* monoclinic (P21/c) ZrO2 with Se on 6.25% of the anion sites, σ = 0, Zr32O60Se4 supercell: r²SCAN+rVV10 (remark: not checked against measurements) shortest cell edge in the pseudocubic setting 5.227 Å, b_pc (a_pc ≤ b_pc ≤ c_pc) 5.259 Å, longest pseudocubic lattice parameter 5.317 Å
* tetragonal BaTiO3 (P4mm), S on O's site, on the 1b site with 2 Ti neighbours at a mean 2.05 Å: HSE06 (remark: the perfect host is probably unstable at 0 K; this charge state isn't settled) distance between S and its nearest neighbor O in the +4 charge state 1.57 Å, S dopant offset from the lattice site at q = +4 0.11 Å, distance between S and its nearest neighbor O in the +2 charge state 1.68 Å, S dopant offset from the lattice site at q = +2 0.18 Å, distance between S and its nearest neighbor Ti in the 0 charge state 2.28 Å, S dopant offset from the lattice site at q = 0 0.09 Å
* W (Im-3m), in biaxial tension in (110), equal strains in the plane, free along its normal: r2SCAN (remark: past the first instability in r2SCAN) energy relative to the unstrained crystal at 10% in-plane biaxial strain 391.3 meV/atom, energy relative to the unstrained crystal at 12% in-plane biaxial strain 510.4 meV/atom, energy relative to the unstrained crystal at 14% in-plane biaxial strain 622.3 meV/atom
* the reaction 1/2 [Cu(iPr-amd)]2(g) + 2 Al(C2H5)3(g) → CuAl(s) + Al(iPr-amd)(C2H5)2(g) + 4 C2H4(g) + 2 H2(g), iPr-amd: N,N'-diisopropylacetamidinate: RPBE//rev-vdW-DF2 (remark: this method missed its lab check, putting depositions too far uphill) reaction energy (electronic) 0.83 eV, Gibbs free energy of reaction at 200 °C and 1 bar partial pressure of each gas -2.45 eV, Gibbs free energy of reaction at 300 °C and 1 bar partial pressure of each gas -3.02 eV, Gibbs free energy of reaction at 400 °C and 1 bar partial pressure of each gas -3.58 eV
* P/Ir(111) adlayer system with atomic P, A = 1.03 nm²: rev-vdW-DF2 work function at an adsorbate density of 7.8 nm⁻² 5.24 eV, average Bader charge per adsorbate at a coverage of 7.8 nm⁻² 0.22 e, work function at an adsorbate density of 9.7 nm⁻² 5.15 eV, average Bader charge per adsorbate at a coverage of 9.7 nm⁻² 0.21 e, work function at an adsorbate density of 11.6 nm⁻² 5.00 eV, average Bader charge per adsorbate at a coverage of 11.6 nm⁻² 0.20 e
* H2* + O* → OH* + H* on Mo(110) predosed to 10.7 O per nm², A = 1.12 nm²: rev-vdW-DF2 (remark: not checked against measurements; the layer rearranges into a lower form than its reference; the layer has a lower arrangement that the search missed) energy of reaction with all species adsorbed separately -0.18 eV
* monoclinic hafnium oxide, Sn(Hf)–C(O) center, charge +4, at a 3-fold site of O, C1 symmetry, atom: the defect's C, with 3 O and 1 Hf as neighbours: r2SCAN on-site IFC along the stiffest principal axis (rest of the lattice fixed) 76.3 eV/Å², on-site force constant along the intermediate principal axis (all other atoms fixed) 60.6 eV/Å², smallest eigenvalue of the on-site force-constant matrix with all other atoms held fixed 20.9 eV/Å²
* wurtzite gallium nitride, point defect Ca(Ga), μ_tot(q = 0) = 1 μB, μ_tot(q = -1) = 0 μB: DD-r²SCAN total mass-weighted distortion ΔQ (0/-1) 1.96 amu^½ Å, largest atom displacement on changing charge state, 0/-1 0.14 Å